C7H3F2P in P2_1/m
functional: PET-MAD-S 1.6+D3(BJ) (machine-learned potential)
formation energy per atom: -0.15 eV atom⁻¹

YHfIr2 in P4/mmm
functional: SOGGA
average volume per atom: 18.0 A^3/atom

β-Al2TiO5 in Cmcm, +1% uniaxial strain along [001]
functional: r²SCAN
hole effective mass m_h* harmonically averaged over directions: 1.075 m0
energy relative to the unstrained structure: 0.636 meV atom⁻¹
stress along the uniaxial loading direction (positive for tension): 2.292 GPa

MgNb2B6 in P6/mmm
functional: TPSS
formation energy per atom: -0.59 eV atom⁻¹

Ti3In in Cmcm
functional: r2SCAN+rVV10
average volume per atom: 17.8 A^3/atom

Ga3AlPSb3 in R3m
functional: DFT-LDA
remark: doubtful: it includes the strain energy of another functional's geometry
formation energy per atom: -0.15 eV atom⁻¹

Sn2Pb2SeTe3 in C2/m
functional: GGA-PBEsol
mean distance between the lead site and the 6 closest atoms: 3.180 angstrom

Nb4N3 in Cmmm
functional: HSE
remark: doubtful: it includes the strain energy of another functional's geometry
formation energy per atom: -1.09 eV atom⁻¹

MgCdHg2Te4 in I-4m2
functional: r²SCAN
electronic DOS in a window of about ±0.2 eV centered on the Fermi energy: 0.417 states/eV per atom

K2NiBr4 in I4/mmm
functional: MS0
largest on-site spin moment: 1.653 μ_B

AsAt3 in R-3
functional: r2SCAN+D3(BJ)
remark: without LO-TO splitting
highest phonon wavenumber at q = 0 (without LO–TO splitting): 180 cm-1

MgZn2F6 in P-31m
functional: HSE
calculated lowest direct band-gap energy E_dir: 7.327 eV